Crystal & Space group & Case & Theory & Calculated band gap [eV] & experiment \\
\hline
Si$_{4}$H$_{8}$N$_{2}$S$_{2}$ & C2/c & - & rVV10 & 2.8 & - \\
C$_{14}$H$_{12}$O$_{8}$S$_{4}$ & P$\bar{1}$ & - & r2SCAN+D3(BJ) & 0.9 & - \\
RhSn$_{2}$ & I4/mcm & under biaxial strain of +2% in the (001) plane, other dimensions fixed & DFT-PBEsol & 0.0 & unstrained RhSn2 (C16, I4/mcm): band gap 0 eV (a metal, no gap) \\
Ni$_{2}$Si & Fm$\bar{3}$m & in the Pd$_{2}$Si lattice & DFT (LDA) & 0.0 & unstrained Ni2Si (Pnma): band gap 0 eV (metallic, no gap) \\